At the DFT (r2SCAN) level, H_i in an a-HfO2 stack with TiN(001) electrodes on both sides (within the electrode, d = 3.2 Å from interface 1, 8.6×10¹³ cm^-2) (remark: one site in one model; only its sign was checked against measurements) shows a Δφ_bn (positive if EWF rises) of 0.00 eV.